We ran PBEsol ΔSCF on r2SCAN geometries on a hafnium vacancy defect next to a hydrogen interstitial in zircon-type HfSiO4 (charge -3, atom: Si with 4 O at 1.58 to 1.66 Å, 2.8 Å from the defect) (remark: such values missed their lab check; the frozen core may make Si's shifts 10 to 20% too large) and found that its core-level Si 2p binding-energy shift (relative to the perfect crystal) is -1.32 eV.
We ran GGA-PBEsol on polar orthorhombic (Pca21) Hf0.5Zr0.5O2 with Sn on 6.25% of the cation sites ((001) film at 0% biaxial strain, one quasi-random Hf15Zr15Sn2O64 cell) (remark: not checked against measurements) and found that its lattice constant a is 5.248 Å, its lattice constant b is 5.033 Å and its lattice constant c is 5.059 Å.
When the reaction Ti(N(CH3)2)3(NH3)(Cp)* → Ti(N(CH3)2)3(Cp)* + NH3* on N/Ti-terminated TiN(100) is calculated with r2SCAN+rVV10//rev-vdW-DF2 (remark: this method puts whole depositions too far uphill), the reaction energy (each species adsorbed separately) is 0.31 eV.
We ran binary-encounter-Bethe (BEB) theory on Hartree-Fock orbitals with an ωB97M-V threshold on gaseous MoCl5(OMe2) (name: pentachloro(dimethyl ether)molybdenum) (remark: not checked against measurements; its ionization threshold is unsure; Hartree-Fock's electronic state may differ from DFT's) and found that its electron-impact ionization rate coefficient (Maxwellian electrons, kT = 2 eV) is 4.9e-16 m³/s, its electron-impact ionization rate coefficient (Maxwellian electrons, kT = 3 eV) is 4.3e-15 m³/s, its electron-impact ionization rate coefficient (Maxwellian electrons, kT = 5 eV) is 3.1e-14 m³/s and its electron-impact ionization rate coefficient (Maxwellian electrons, kT = 10 eV) is 1.7e-13 m³/s.
We ran PBEsol on HSE06 geometries on a magnesium atom occupying a hafnium lattice site next to an oxygen vacancy defect in m-HfO2 (charge +1, spin 1/2, on the O site with 3 Hf at a mean 2.08 Å, about C1 symmetry, nucleus: Mg with 6 O at 2.07 to 2.18 Å, part of the defect, 2.18 Å from the atom with the most spin) (remark: this charge is never the stable one; the isotropic part lacks core polarization) and found that its isotropic ²⁵Mg hyperfine coupling a is 2.22 MHz and its axial ²⁵Mg hyperfine coupling b (A∥ = a + 2b) is -0.24 MHz.
We ran scalar-relativistic r2SCAN on an isolated neutral V–Co atom pair (lowest-energy electronic solution found, classical scattering integral over the repulsive part of the pair potential, V impact on Co at rest, energy as E_lab) (remark: not checked against measurements) and found that its nuclear stopping cross section (at 186 eV) is 266 eV Å², its nuclear stopping cross section (at 559 eV) is 503 eV Å², its nuclear stopping cross section (at 1864 eV) is 926 eV Å² and its nuclear stopping cross section (at 5593 eV) is 1450 eV Å².
When interstitial C paired with Al substituting for Mo in cubic Mo (Im-3m) (108-site supercell, pair separation 1.90 Å, 4 common host neighbors, C coordinated by 5 Mo) is calculated with PBEsol on rescaled r2SCAN geometries (remark: not checked against measurements; the interaction reaches far, so further shells and periodic images may matter), the binding energy (positive if they attract) is 0.405 eV.
We ran transition-state theory on HSE06-D3(BJ)//r2SCAN+rVV10 on bis(ethylcyclopentadienyl)ruthenium adsorbed on a full inhibitor layer of (dimethylamino)trimethylsilane (bound by SiMe3(NMe2) + H* → SiC3H9* + C2H7N; 2.8 per nm²) on amorphous SiO2 film surface with an areal OH density of 4.1/nm² (1.45 nm² of surface per supercell) (remark: not checked against measurements; one patch of a glass that a learned potential made; the slab has a lower form; with estimated vibrations) and found that its log10 of the rate constant of molecular desorption in s⁻¹ (150 °C) is 11.3 and its log10 of the rate constant of molecular desorption in s⁻¹ (250 °C) is 12.6.
When hexagonal AlN (P63mc) (wurtzite, (11-20)[0001] shear, all other stress components relaxed) is calculated with RPBE, the true shear stress (at 21% shear strain) is 21.3 GPa and the true shear stress (at 24.5% shear strain) is 23.8 GPa.
When CH3CCH on the Si-terminated C49-TiSi2(021) surface (a < c < b) is calculated with detailed balance with unit sticking on RPBE//rev-vdW-DF2 (remark: the same calculation in rev-vdW-DF2 missed its lab check on binding energies), the log10 of the desorption rate constant in s⁻¹ (200 °C) is 3.7, the log10 of the desorption rate constant in s⁻¹ (300 °C) is 6.1 and the log10 of the desorption rate constant in s⁻¹ (400 °C) is 7.8.
When the reaction Rh(C2H4)2(acac)(g) + 3 H2O(g) → Rh(s) + 2 C2H4(g) + 5 CO(g) + 13/2 H2(g) (acac: acetylacetonate) is calculated with ωB97M(2) with measured sublimation enthalpies (remark: the same calculation in ωB97M-V missed its lab check), the reaction enthalpy at 298 K is 5.75 eV.
When Pca2₁ ZrO2 with 12.5% Ce on the cation sites ((111) film, +2% epitaxial strain, one Zr28Ce4O64 SQS supercell) is calculated with GGA-PBEsol (remark: not checked against measurements), the mean static permittivity (at fixed strain) is 32.8, the static permittivity normal to the film (at fixed strain) is 31.2, the mean optical permittivity is 5.82, the static permittivity along the long axis a (at fixed strain) is 26.0, the static permittivity along b (at fixed strain) is 34.7 and the static permittivity along the polar axis c (at fixed strain) is 37.6.